{"compound": "CrMnAl4", "space_group": "P4/mmm", "method": "r²SCAN", "Cr magnetic moment [μ_B]": -2.22, "Mn magnetic moment [μ_B]": 3.00}
{"compound": "K2AgCeBr6", "space_group": "P21/c", "method": "r2SCAN+U", "Ce magnetic moment [μ_B]": 1.01}
{"compound": "Rb₂CaUS₄", "space_group": "P2/m", "method": "r2SCAN+rVV10", "U magnetic moment [μ_B]": 1.91}
{"compound": "VCo₇", "space_group": "Fm3̄m", "method": "r²SCAN", "V magnetic moment [μ_B]": -1.41}